At the HSE06 hybrid DFT level, RbAgS (No. 129) shows a computed band gap of 1.66 eV.
At the DD-r2SCANH with spin-orbit coupling level, Rb2NiP2 (No. 63) shows a computed band gap of 1.89 eV.